Computed values

compound & system & method & remark & axial ⁹¹Zr hyperfine coupling b (A∥ = a + 2b) [MHz] \\
\hline
monoclinic zirconium(IV) oxide & complex of a N substitutional on O and a N substitutional on O, charge +2, spin 1, on the O site with 3 Zr at a mean 2.09 Å and the O site with 3 Zr at a mean 2.09 Å, about C1 symmetry, nucleus: Zr with 6 O at 2.08 to 2.26 Å and 1 N at 2.29 Å, 3.04 Å from the atom with the most spin & DD-PBE0 on HSE06 geometries & the ground state is unsure; the isotropic part lacks core polarization & -3.31 \\